Simulation summary

CuSO3 (space group C2/m), Se substituting for O (2-fold site), 1 in 18 by SevenNet-l3i5+D3(BJ) (machine-learned potential) → ΔE$_{sub}$ 1.92 eV
hexagonal Pb$_{3}$CuHf$_{5}$ (space group P6$_{3}$/mcm, hexagonal), Sb$_\text{Pb}$ center, 1/12 substitution by r²SCAN+SOC (remark: doubtful: it includes the strain energy of another functional's geometry) → ΔE$_{sub}$ -1.12 eV
tetragonal Al$_{3}$CoRhRu (space group P4mm, tetragonal), Ge$_\text{Al}$ center (next to 4 Rh and 4 Ru), 1/12 substitution by optB88-vdW (remark: doubtful: it includes the strain energy of another functional's geometry) → ΔE$_{sub}$ 1.40 eV
trigonal ScGeSb$_{3}$Te$_{7}$ (space group P3m1, trigonal), Bi$_\text{Te}$ center (site 6 of 7), 1/28 substitution by TM (remark: doubtful: it includes the strain energy of another functional's geometry) → ΔE$_{sub}$ 0.91 eV
rock-salt NbC (space group Fm-3m), Pb substituting for Nb, 1 in 16 by DFT-LDA (remark: doubtful: it includes the strain energy of another functional's geometry) → ΔE$_{sub}$ 8.01 eV
tetragonal Ga$_{4}$CuAg (space group P4/mmm, tetragonal), Mg$_\text{Ag}$ center, 1/4 substitution by DFT-LDA (remark: doubtful: it includes the strain energy of another functional's geometry) → ΔE$_{sub}$ 0.47 eV
rock-salt lead telluride, Nb$_\text{Pb}$ center, 1/16 substitution by DFT-LDA (remark: doubtful: it includes the strain energy of another functional's geometry) → ΔE$_{sub}$ 2.55 eV
TaRuRhGa (space group I-4m2), Ge substituting for Ga, 1 in 8 by r²SCAN+SOC → ΔE$_{sub}$ 0.61 eV
monoclinic In$_{3}$AgAu$_{2}$YCa$_{2}$ (space group Cm, monoclinic), Hf$_\text{Ca}$ center, 1/6 substitution by MS-B86bl (remark: doubtful: it includes the strain energy of another functional's geometry) → ΔE$_{sub}$ 0.65 eV
monoclinic ZrAg$_{2}$Rb$_{2}$Se$_{2}$Te$_{2}$ (space group C2, monoclinic), Ba$_\text{Rb}$ center, 1/8 substitution by DFT (PBEsol) (remark: doubtful: it includes the strain energy of another functional's geometry) → ΔE$_{sub}$ -0.10 eV
tetragonal Ni$_{2}$La$_{2}$GeSi (space group P4mm, tetragonal), Cu$_\text{Si}$ center, 1/4 substitution by r²SCAN-L (remark: doubtful: it includes the strain energy of another functional's geometry) → ΔE$_{sub}$ 1.45 eV
Ti6Rh7Al16 (space group Fm-3m), Pt substituting for Rh (site 1 of 2), 1 in 7 by DFT (PBEsol) → ΔE$_{sub}$ -0.46 eV
tetragonal ordered Zr$_{0.5}$Ti$_{1.5}$Mn (space group P4/mmm, tetragonal), Fe$_\text{Mn}$ center, 1/8 substitution by hybrid DFT (HSE06) (remark: doubtful: it includes the strain energy of another functional's geometry) → ΔE$_{sub}$ -0.95 eV
molybdenum trioxide-II, P$_\text{Mo}$ center, 1/8 substitution by hybrid DFT (HSE06) (remark: doubtful: it includes the strain energy of another functional's geometry) → ΔE$_{sub}$ 2.42 eV
monoclinic VNb$_{3}$Ti$_{4}$N$_{8}$ (space group Cm, monoclinic), Mo$_\text{Ti}$ center (site 3 of 4), 1/12 substitution by DFT-LDA (remark: doubtful: it includes the strain energy of another functional's geometry) → ΔE$_{sub}$ 3.26 eV
rhombohedral bismuth selenide (space group R$\bar{3}$m, rhombohedral), Co$_\text{Bi}$ center, 1/14 substitution by rVV10 → ΔE$_{sub}$ 1.54 eV